Calculated properties

Calculations on CsTl2InF6 (space group R-3m) with DFT-r2SCAN yield a basal-plane hole effective mass of 3.0 m_e.
With r2SCAN+rVV10, we obtain for C10H16O3 (space group P21, monoclinic) a m* of holes at 11° from the a-axis of 49 m_e.
With r2SCAN+rVV10, we obtain for C2H5LiO2 (space group Pbca, orthorhombic) a mh* (∥ a) of 5.1 m_e, a b-axis hole effective mass of 11 m_e and an effective mass of holes in the c direction of 39 m_e.
Calculations on Li2Pu2Br7 (space group P-1, triclinic) with r2SCAN+rVV10 yield a hole mass 10° off [110] of 18 m_e.
Calculations on xanthoconite Ag3AsS3 with DFT-r2SCAN yield a b-axis hole effective mass of 0.77 m_e, a m* of holes at 5° from the a-axis of 1.0 m_e and a m* of holes at 5° from the normal to (001) of 5.4 m_e.
With r2SCAN+U, we obtain for Na2ZnCoF7 (space group Imma) a mh* (∥ a) of 1.1 m_e, an effective mass of holes in the c direction of 6.8 m_e and a b-axis hole effective mass of 20 m_e.
With DFT-r2SCAN, we obtain for LiAlSnO4 (space group Imma, orthorhombic) an effective mass of holes in the c direction of 1.4 m_e, a mh* (∥ a) of 3.5 m_e and a b-axis hole effective mass of 4.0 m_e.
Calculations on KHoMo2O8 (space group Pbcn) with DFT-r2SCAN yield an effective mass of holes in the c direction of 2.2 m_e and a mh* (∥ a) of 2.8 m_e.
With r2SCAN+rVV10, we obtain for FrZnCmTe3 (space group Cmcm, orthorhombic) a mh* (∥ a) of 0.23 m_e, an effective mass of holes in the c direction of 2.5 m_e and a b-axis hole effective mass of 3.3 m_e.
With r2SCAN+rVV10, we obtain for Cs2LiAlSb2 (space group Ibam, orthorhombic) a mh* (∥ a) of 0.74 m_e, an effective mass of holes in the c direction of 1.2 m_e and a b-axis hole effective mass of 8.9 m_e.
Calculations on C9H9ClN4O (space group P-1, triclinic) with r2SCAN+rVV10 yield a b-axis hole effective mass of 3.6 m_e and a m* of holes at 4° from the a-axis of 23 m_e.
Calculations on ordered Mg0.5Cd0.5Se (space group Pc, monoclinic) with r2SCAN+rVV10 yield a m* of holes at 7° from the a-axis of 0.47 m_e, a b-axis hole effective mass of 2.6 m_e and a m* of holes at 7° from the normal to (001) of 3.1 m_e.
With r2SCAN+rVV10, we obtain for CsDyMnS3 (space group Cmcm, orthorhombic) a mh* (∥ a) of 4.2 m_e, a b-axis hole effective mass of 5.3 m_e and an effective mass of holes in the c direction of 5.6 m_e.
With r2SCAN+rVV10, we obtain for KNaCe2S4 (space group Imma) a mh* (∥ a) of 31 m_e.
With r2SCAN+rVV10, we obtain for C12H6N2O2S2 (space group P21/c, monoclinic) a b-axis hole effective mass of 3.0 m_e.
With r2SCAN+rVV10, we obtain for Na2SmAcTe4 (space group P2/m, monoclinic) a mh* (⊥ bc plane) of 0.54 m_e, an effective mass of holes in the c direction of 1.5 m_e and a b-axis hole effective mass of 1.5 m_e.